First-principles data

| Formula | Case | Theory | Remark | Result |
|---|---|---|---|---|
| freestanding (111)-oriented Hf₀.₅Zr₀.₅O₂ thin film 5 cation layers thick, cut from the ferroelectric orthorhombic Pca2_1 phase | polarization along c, alternating Hf and Zr planes, 1 F⁻ adsorbed on the positive surface and as many H⁺ on the negative surface per 45 Å² cell | r2SCAN+rVV10 | not checked against measurements | eff. coordination no., cation layer 1 from the positive-polarization side 5.9; eff. coordination no., cation layer 2 from the positive-polarization side 6.7; eff. coordination no., cation layer 3 from the positive-polarization side 6.8; eff. coordination no., cation layer 4 from the positive-polarization side 6.8; eff. coordination no., cation layer 5 from the positive-polarization side 5.9 |
| isolated slab with 4 metal-atom layers built from bulk non-polar Pbcn HfO₂ in the (010) orientation | clean slab, indexed to a 4.9 × 5.7 × 5.2 Å bulk cell | r2SCAN+rVV10 | not checked against measurements | effective coordination number (ECN) in cation layer 1 from the surface, top and bottom averaged 4.8; effective coordination number (ECN) in cation layer 2 from the surface, top and bottom averaged 5.8 |
| free-standing (112) slab of tetragonal (P42/nmc) ZrO₂ with 8 cation layers | 3.6 × 3.6 × 5.2 Å cell setting, each surface with 1 × (2 N in place of 3 O) per 37 Å² cell | r2SCAN+rVV10 | not checked against measurements; it may have no barrier to the lower form; only metastable | effective co-ordination number of cation layer 1, counting inwards from the face whose vacuum level is higher 4.8; effective co-ordination number of cation layer 2, counting inwards from the face whose vacuum level is higher 6.4; effective co-ordination number of cation layer 3, counting inwards from the face whose vacuum level is higher 7.0; effective co-ordination number of cation layer 4, counting inwards from the face whose vacuum level is higher 6.1; effective co-ordination number of cation layer 5, counting inwards from the face whose vacuum level is higher 6.6; effective co-ordination number of cation layer 6, counting inwards from the face whose vacuum level is higher 6.3 |
| unsupported (101) thin film of I41/amd anatase TiO₂ with a thickness of 4 metal-atom layers | no adsorbates | r2SCAN+rVV10 | not checked against measurements | effective coordination number (ECN) in cation layer 1 from the surface, top and bottom averaged 5.1; effective coordination number (ECN) in cation layer 2 from the surface, top and bottom averaged 5.9 |